First-principles data

1. gaseous RuI(CO), name: carbonyliodoruthenium: ωB97M-V//ωB97X-D3(BJ) Ru 4d character of the added electron's orbital in the geometry-optimised anion 100 %, RMS radius of the excess-electron orbital in the relaxed anion 1.1 Å
2. gaseous RuO3F2, name: difluorotrioxoruthenium: ωB97M-V//ωB97X-D3(BJ) (remark: spin-contaminated) Ru 4d character of the added electron's orbital in the geometry-optimised anion 54 %, O 2p character of the added electron's orbital in the geometry-optimised anion 32 %, F 2p character of the added electron's orbital in the geometry-optimised anion 13 %, RMS radius of the excess-electron orbital in the relaxed anion 1.4 Å
3. gaseous Ru(cod)(CO), name: carbonyl(1,5-cyclooctadiene)ruthenium: ωB97M-V//ωB97X-D3(BJ) Ru 4d character of the added electron's orbital in the geometry-optimised anion 46 %, C 2p character of the added electron's orbital in the geometry-optimised anion 36 %, O 2p character of the added electron's orbital in the geometry-optimised anion 5 %, contribution from outside the free atoms' occupied shells to the extra electron's orbital in the optimised anion 6 %, RMS radius of the excess-electron orbital in the relaxed anion 1.9 Å
4. gaseous Ru(acac)(CO)2, name: (acetylacetonato)dicarbonylruthenium: ωB97M-V//ωB97X-D3(BJ) Ru 4d character of the added electron's orbital in the geometry-optimised anion 77 %, Ru 5s character of the added electron's orbital in the geometry-optimised anion 19 %, RMS radius of the excess-electron orbital in the relaxed anion 1.4 Å
5. gaseous RuOBr, name: bromooxoruthenium: ωB97M-V//ωB97X-D3(BJ) Ru 4d character of the added electron's orbital in the geometry-optimised anion 38 %, Ru 5s character of the added electron's orbital in the geometry-optimised anion 38 %, O 2p character of the added electron's orbital in the geometry-optimised anion 20 %, RMS radius of the excess-electron orbital in the relaxed anion 1.6 Å
6. gaseous RuHCl3, name: trichlorohydridoruthenium: ωB97M-V//ωB97X-D3(BJ) (remark: a ground state's spin is unsure) Ru 4d character of the added electron's orbital in the geometry-optimised anion 76 %, Cl 3p character of the added electron's orbital in the geometry-optimised anion 23 %, RMS radius of the excess-electron orbital in the relaxed anion 1.5 Å
7. gaseous Ru(allyl)2, name: bis(allyl)ruthenium: ωB97M-V//ωB97X-D3(BJ) Ru 4d character of the added electron's orbital in the geometry-optimised anion 78 %, Ru 5s character of the added electron's orbital in the geometry-optimised anion 11 %, C 2p character of the added electron's orbital in the geometry-optimised anion 8 %, RMS radius of the excess-electron orbital in the relaxed anion 1.4 Å